First-principles data

[PBEsol] Sn2ZnO3 (1 0 0) surface [C2/m, monoclinic], 4.4 Å film: specific surface energy = 0.61 J/m2
[PBEsol] zinc blende ZnTe, neutral V(Zn), 32-atom cell: mean outward NN displacement Δr around the defect = -0.210 Å, largest host-atom relaxation distance = 0.210 Å
[HSE06@PBE] AlBN2 (11-20) surface [R3m, rhombohedral], 5.7 Å film: calculated direct gap Eg,dir = 4.100 eV
[rVV10] graphite (C) [P63/mmc], sheet, 3 layers: mean NN distance = 1.427 Å, z_max − z_min of the atomic positions = 6.800 Å, average interlayer spacing = 3.400 Å
[MACE-MPA-0 (machine-learned potential)] Ba2LaNbO6 [C2/m, monoclinic], Sc(La), 1 in 4: substitution energy = -0.44 eV
[PBE+D3(BJ)] Sb4S3Te3 [Cm, monoclinic] (remark: doubtful: the gap is so narrow that the bands may be inverted): conduction-band effective mass = 0.19 mₑ
[PBEsol] orthorhombic CaCl2 [Pnnm, orthorhombic], Se(Cl), 1 in 16: total magnetization of the cell = 1 μ_B, highest spin magnetic moment among all atomic sites = 0.507 μ_B
[r²SCAN+rVV10] GeSb2Te4 [R3m], sheet, 1 layer: cleavage energy Ecl = 0.33 J/m2
[r²SCAN] Zr2TaC2N [I4/mmm, tetragonal], W(Zr), 1 in 10: lattice parameter along the a axis = 3.237 Å, c lattice constant = 13.69 Å, average distance from the dopant site to its 6 nearest neighbors = 2.243 Å, volumetric strain based on volume per atom = -1.589 %
[PBEsol] ZnSiN2 [P3m1], neutral N vacancy (next to 1 Si), 36-atom cell, from the pure elements (remark: doubtful: it includes the strain energy of another functional's geometry): defect formation energy = 1.95 eV
[HSEsol] LaY3N4 [Pm-3m, cubic] (remark: doubtful: it includes the strain energy of another functional's geometry): mixing energy relative to LaN and YN in the Fm-3m structure = 79.72 meV atom⁻¹
[PBE] orthorhombic Ca2Sn (0 0 1) surface, 19.2 Å film: specific surface energy = 0.96 J/m2
[PBE] PdAu, thin (11-20)-oriented layer, about 7 Å thick ({110} on the underlying cubic axes), with Pt for the outermost Pd: mean NN distance = 2.751 Å, z_max − z_min of the atomic positions = 5.818 Å, dNN between a substituted site and the rest of the film = 2.674 Å
[PBE] CoNiSi4 (1 0 1) surface [P4/mmm, tetragonal], 9.3 Å film: specific surface energy = 1.27 J/m2
[PBE+rVV10L] AlCl3 [C2/m, monoclinic], two-dimensional structure, 4 layers: calculated band gap = 5.25 eV
[MACE-MPA-0 (machine-learned potential)] LiAgBiNbO6 [R3, rhombohedral]: elastic stiffness constant C44 = 51.82 GPa, highest Gamma-point phonon wavenumber of the calculated cell = 655.5 cm-1, Poisson's ratio νH in the Hill approximation = 0.291, longitudinal wave velocity of the polycrystalline aggregate = 4.886 km s⁻¹, transverse sound velocity vt of the polycrystalline aggregate = 2.651 km s⁻¹, Debye temperature from elastic wave velocities = 376.1 K